[HSE06+D3(BJ)//r²SCAN+rVV10] one boron atom adsorbed on a 1T-phase HfS2 monolayer (remark: not checked against measurements; the program warned about an electronic state; may depend on the cell and k-mesh): energy change on adsorbing an isolated atom on the surface (negative if bound) = -3.020 eV
[r²SCAN+rVV10] one adsorbed Ti atom on the bare (110) surface of NiAl (remark: this method missed its lab check on metal adatoms): energy change on adsorbing an isolated atom on the surface (negative if bound) = -3.902 eV
[RPBE] a single Sn adatom on W(211) (remark: the same calculation in r2SCAN+rVV10 missed its lab check on metal adatoms): energy change on adsorbing an isolated atom on the surface (negative if bound) = -4.476 eV
[rev-vdW-DF2] a single Cl adatom on bare Si(100), with buckled dimers (p(2×2)) (remark: not checked against measurements): energy change on adsorbing an isolated atom on the surface (negative if bound) = -3.855 eV
[r²SCAN+rVV10] single Co adatom on the Co/Ta(110) surface alloy with 25% Co in the top layer (remark: this method missed its lab check on metal adatoms; it's partly embedded in the top layer; functionals disagree on its spin; the slab's magnetism may be an artefact; the added element's arrangement is assumed): energy change on adsorbing an isolated atom on the surface (negative if bound) = -4.683 eV
[r²SCAN+rVV10] oxygen adatom on rhodium (110) (remark: not checked against measurements; the slab's magnetism may be an artefact): energy change on adsorbing an isolated atom on the surface (negative if bound) = -5.071 eV
[DFT (PBEsol)] one bismuth atom adsorbed on a 1T-phase SnS2 monolayer (remark: the same calculation in r2SCAN+rVV10 missed its lab check on metal adatoms): energy change on adsorbing an isolated atom on the surface (negative if bound) = -1.676 eV
[DFT (PBEsol)] a single W adatom on Cu(100) with Ge in a quarter of its top layer (remark: the same calculation in r2SCAN+rVV10 missed its lab check on metal adatoms; the adatom is metastable, as it's lower once it enters or rearranges the surface; functionals disagree on its spin; the added element's arrangement is assumed): energy change on adsorbing an isolated atom on the surface (negative if bound) = -4.030 eV
[DFT (PBEsol)] single W atom adsorbed on a pseudomorphic Ag bilayer on Ru(0001) (remark: the same calculation in r2SCAN+rVV10 missed its lab check on metal adatoms; the adatom is metastable, as it's lower once it enters or rearranges the surface; the adatom is partly embedded, or the surface buckles under it; the added element's arrangement is assumed): energy change on adsorbing an isolated atom on the surface (negative if bound) = -2.856 eV
[RPBE] single zirconium adatom on the bare NiSi(010) surface indexed in the Pnma setting with b as the smallest lattice parameter (remark: the same calculation in r2SCAN+rVV10 missed its lab check on metal adatoms; the adatom is metastable, as it's lower once it enters or rearranges the surface; the thin slab distorts; the surface is metastable, as it has a lower form): energy change on adsorbing an isolated atom on the surface (negative if bound) = -6.384 eV
[DFT (PBEsol)] a single Ta adatom on Ti(0001) under 3% of biaxial compression (remark: the same calculation in r2SCAN+rVV10 missed its lab check on metal adatoms; the program warned about an electronic state; the clean slab's structure differs between functionals): energy change on adsorbing an isolated atom on the surface (negative if bound) = -7.171 eV
[r²SCAN+rVV10] one adsorbed Au atom on the bare (100) surface of ZrN (remark: this method missed its lab check on metal adatoms; the program warned about an electronic state): energy change on adsorbing an isolated atom on the surface (negative if bound) = -3.528 eV
[DFT (PBEsol)] nitrogen adatom on zinc (0001) (remark: not checked against measurements): energy change on adsorbing an isolated atom on the surface (negative if bound) = -4.408 eV
[rev-vdW-DF2] isolated In adatom on H-terminated Ge(100)-(2×1) (one H per dimer atom) (remark: the same calculation in r2SCAN+rVV10 missed its lab check on metal adatoms): energy change on adsorbing an isolated atom on the surface (negative if bound) = -1.314 eV
[r²SCAN+rVV10] one adsorbed Cl atom on the bare (100) surface of TaC (remark: not checked against measurements): energy change on adsorbing an isolated atom on the surface (negative if bound) = -4.040 eV
[HSE06+D3(BJ)//r²SCAN+rVV10] single Fe adatom on a MoSe2 monolayer (remark: the same calculation in r2SCAN+rVV10 missed its lab check on metal adatoms): energy change on adsorbing an isolated atom on the surface (negative if bound) = -0.882 eV
[DFT (PBEsol)] Mo adatom on graphene, biaxial tensile strain ε = 3%, single-adatom limit (remark: the same calculation in r2SCAN+rVV10 missed its lab check on metal adatoms; functionals disagree on its spin): energy change on adsorbing an isolated atom on the surface (negative if bound) = -1.274 eV
[DFT (PBEsol)] one chromium atom adsorbed on a 1T-phase PtS2 monolayer (remark: the same calculation in r2SCAN+rVV10 missed its lab check on metal adatoms; a closer site of lower spin may have been missed): energy change on adsorbing an isolated atom on the surface (negative if bound) = -2.070 eV
[rev-vdW-DF2] a single Ag adatom on bare monoclinic ZrO2(-111) (remark: the same calculation in r2SCAN+rVV10 missed its lab check on metal adatoms): energy change on adsorbing an isolated atom on the surface (negative if bound) = -0.661 eV
[r²SCAN+rVV10] individual F atom on the (110) surface of V (remark: not checked against measurements; the slab's magnetism may be an artefact): energy change on adsorbing an isolated atom on the surface (negative if bound) = -5.986 eV
[r²SCAN+rVV10] Nb adatom on θ-TaN(0001) with 1 ML NH at the next N sites (remark: this method missed its lab check on metal adatoms; the adatom is metastable, as it's lower once it enters or rearranges the surface; it has partly or wholly broken a bond of the surface; the program warned about an electronic state; the slab's magnetism may be an artefact; an idealized termination): energy change on adsorbing an isolated atom on the surface (negative if bound) = -6.817 eV
[HSE06+D3(BJ)//r²SCAN+rVV10] a single Si adatom on monolayer WSe2 (remark: not checked against measurements): energy change on adsorbing an isolated atom on the surface (negative if bound) = -1.382 eV
[DFT (PBEsol)] single Fe adatom on 4H-SiC(0001), with one H on each top Si atom (remark: the same calculation in r2SCAN+rVV10 missed its lab check on metal adatoms): energy change on adsorbing an isolated atom on the surface (negative if bound) = -2.998 eV
[RPBE] magnesium adatom on iridium (111) (remark: the same calculation in r2SCAN+rVV10 missed its lab check on metal adatoms): energy change on adsorbing an isolated atom on the surface (negative if bound) = -2.189 eV
[r²SCAN+rVV10] single Na_ad on clean W2N(001) (β-Mo2N type, tetragonal) (remark: this method missed its lab check on metal adatoms; the slab's magnetism may be an artefact; the surface is metastable, as it has a lower form): energy change on adsorbing an isolated atom on the surface (negative if bound) = -1.845 eV
[DFT (PBEsol)] fluorine adatom on rhenium (0001) (remark: not checked against measurements): energy change on adsorbing an isolated atom on the surface (negative if bound) = -4.647 eV
[DFT (PBEsol)] single molybdenum adatom on Al(111) whose surface layer is a quarter Cu (remark: the same calculation in r2SCAN+rVV10 missed its lab check on metal adatoms; the adatom is metastable, as it's lower once it enters or rearranges the surface; the adatom is partly embedded, or the surface buckles under it; functionals disagree on its spin; the added element's arrangement is assumed): energy change on adsorbing an isolated atom on the surface (negative if bound) = -4.732 eV
[r²SCAN+rVV10] a single Mo adatom on Ag(111) under 3% of biaxial compression (remark: this method missed its lab check on metal adatoms): energy change on adsorbing an isolated atom on the surface (negative if bound) = -1.834 eV
[r²SCAN+rVV10] a single Mg adatom on bare GaAs(110) (remark: this method missed its lab check on metal adatoms): energy change on adsorbing an isolated atom on the surface (negative if bound) = -1.631 eV
[r²SCAN+rVV10] single Cl adatom on the clean (0001) surface of α-quartz SiO2, reconstructed into siloxane bridges (remark: not checked against measurements): energy change on adsorbing an isolated atom on the surface (negative if bound) = -0.216 eV
[DFT (PBEsol)] boron adatom on molybdenum (211) (remark: not checked against measurements): energy change on adsorbing an isolated atom on the surface (negative if bound) = -6.748 eV
[RPBE] Pt/Ni(111) (single adatom, 1.5% biaxial tensile strain) (remark: the same calculation in r2SCAN+rVV10 missed its lab check on metal adatoms; the adatom is metastable, as it's lower once it enters or rearranges the surface): energy change on adsorbing an isolated atom on the surface (negative if bound) = -4.147 eV